RPBE at r²SCAN's lattice gives C on Si's site next to interstitial H in 4H-SiC (P63mc) (4H polytype, charge -1, Cs symmetry) a bond length C-H (at the defect) of 1.115 Å.

DD-RSH-CAM gives tungsten incorporated on the aluminum sublattice in alpha-aluminium trifluoride (R-3c) (remark: spin-orbit coupling matters here, and is left out; less sure for a partly filled d or f shell; the host's gap may be too wide) a transition level above valence band (-2/-4) of 15.11 eV and a transition level below conduction band (-2/-4) of 0.40 eV.

ωB97M-V//r²SCAN+rVV10 predicts that SiH2Br2/hydroxylated α-Al2O3(0001), bridging OH density 15.3 nm⁻² (coverage 0.73 per nm², intact) (remark: not checked against measurements) has an adsorption energy (negative if bound) of -0.66 eV.

optB88-vdW//r²SCAN+rVV10 predicts that the reaction [C4H9O3P]H* + Hf(NMe2)4 → [C4H9O3P]Hf(NMe2)3* + HNMe2 (Hf(NMe2)4 = tetrakis(dimethylamido)hafnium) at a full inhibitor layer of butylphosphonic acid (bound by BuPO3H2 → PC4H10O3* + ½ H2; 5.6 per nm²), less one molecule per cell, on clean TiN (100) facet (1.78 nm² cell) (remark: not checked against measurements) has a reaction energy (from the separated reactants to the adsorbed products) of 0.92 eV and a reaction energy (from the separated reactants to the separated products) of 0.45 eV.

PBEsol + Landauer transport gives Mg segregated to the Σ11 (113)[1-10] symmetric tilt GB in face-centred cubic Cu (substituting for Cu, 1.18 solute atoms per nm²) (remark: the same calculation in r2SCAN missed its lab check on pure metals' clean boundaries; may not be converged) a specific resistance added to the clean boundary's of 0.0068 fΩ m², a specific resistance of 0.0719 fΩ m², a mean electron reflection probability of 7.56 % and a Landauer conductance per area of 1.051 ×10¹⁵ S/m².

r²SCAN predicts that Si at the (310)[001] Σ5 STGB of bcc Mo (substituting for Mo, 1.27 solute atoms per nm²) has a shortest Si-Mo distance of 2.52 Å, a Bader charge of the Si solute of -0.57 e and an expansion normal to the boundary, relative to the clean one of -0.04 Å.

r²SCAN ΔSCF predicts that an In atom (with a share of the trapped electrons; neighbours O at 2.13, 2.13 and 2.26 Å; nearest metal Zn at 2.71 Å; 2.75 Å from the defect) at interstitial H (charge -1; as a hydroxyl; nearest metals In at 2.5 Å, In at 2.6 Å, In at 2.8 Å, Zn at 2.8 Å and Ga at 3.0 Å) in amorphous In-Ga-Zn oxide (In:Ga:Zn = 1:1:2) (remark: not checked against measurements; a learned potential made the glass; metals trap two of the electrons, and in HSE06 such forms are almost never as stable as charge +1; includes a lasting rearrangement of the glass; without the cell's charged background, about 0.2 eV higher per unit of positive charge) has a core-level In 3d binding-energy shift (relative to its element's mean in the defect-free film) of -0.48 eV.

rev-vdW-DF2 predicts that the reaction NH* + O* → OH* + N* on Si-terminated C54-TiSi2(111) has a N-H distance in the transition state (breaking bond) of 1.30 Å, a H-O distance in the transition state (forming bond) of 1.26 Å, a magnitude of the transition state's imaginary frequency (rigid slab) of 1287 cm-1, a net Bader charge on the adsorbate in the transition state of -2.88 e and a zero-point correction to the forward barrier of -0.14 eV.